Crystal; Space group; Theory; Remark; Result
Sc₃SbSe₂Te₄; R3m; vdW-DF-cx; doubtful: the gap is so narrow that the bands may be inverted; directionally averaged hole effective mass (harmonic mean) 0.479 m_0
P₂Se₅ (phosphorus pentaselenide); Fdd2; DFT-r2SCAN; doubtful; directionally averaged hole effective mass (harmonic mean) 1.771 m_0
K₂TiO₃ (potassium metatitanate); Imm2; DFT-r2SCAN; -; directionally averaged hole effective mass (harmonic mean) 2.772 m_0
PbSi4C5; I-4; DFT-r2SCAN; -; directionally averaged hole effective mass (harmonic mean) 1.039 m_0
Li₂RaSnSe₄; I4̄2m; mBEEF; -; directionally averaged hole effective mass (harmonic mean) 1.030 m_0
Ga₆Se₅S; Cm; rVV10; doubtful: it relaxed to a cell whose proportions differ from the given one's by over 8%; "directionally averaged hole effective mass (harmonic mean) 0.125 m_0; shear modulus (VRH average) 17.30 GPa; Young's modulus E in the Hill approximation 43.90 GPa; maximum zone-centre phonon frequency ω_max of the modelled cell 298.7 cm^-1; enthalpy of mixing ΔH_mix from the R3̄m end members GaS and GaSe 2.569 meV atom⁻¹; polycrystalline Poisson's ratio ν (Hill average) 0.269"
Sr₆As₃ICl₂; C2/m; DFT-r2SCAN; -; "directionally averaged hole effective mass (harmonic mean) 0.719 m_0; maximum zone-centre phonon frequency ω_max of the modelled cell 181.1 cm^-1; enthalpy of mixing ΔH_mix from the R3̄m end members Sr₂AsCl and Sr₂AsI 15.64 meV atom⁻¹"
MgTiRhIn; F4̄3m; mTASK; doubtful; directionally averaged hole effective mass (harmonic mean) 0.790 m_0
ZrAs₂O₆F₂; P3̄m1; GAM; doubtful; directionally averaged hole effective mass (harmonic mean) 2.469 m_0
Zn₂TiGeO₆; R3; rev-vdW-DF2; -; "directionally averaged hole effective mass (harmonic mean) 2.801 m_0; enthalpy of mixing ΔH_mix from the R3c end members ZnTiO₃ and ZnGeO₃ -5.489 meV atom⁻¹"
Pb2Sn2ZnTe5; P3m1; HLE17; -; directionally averaged hole effective mass (harmonic mean) 1.607 m_0
MgZn₂Se₃; P3m1; DFT-r2SCAN; -; directionally averaged hole effective mass (harmonic mean) 0.351 m_0